| Compound | Symmetry | System | Functional | Result |
|---|---|---|---|---|
| Li3Bi | P6_3/mmc, no. 194 | (0001) surface, 12.7 Å film | PBEsol | conduction band minimum below the vacuum level 2.32 eV |
| ordered In0.25Ga0.75Te0.25Se0.75 | P3m1, no. 156 | Ga_i^{0}, under -2.4% of biaxial strain in the (0001) plane (on the ordered crystal's own axes), 32-atom cell | LDA | calculated max. energy gap near EF 0.504 eV; calculated energy separation between the highest filled and lowest empty states 0.000 eV |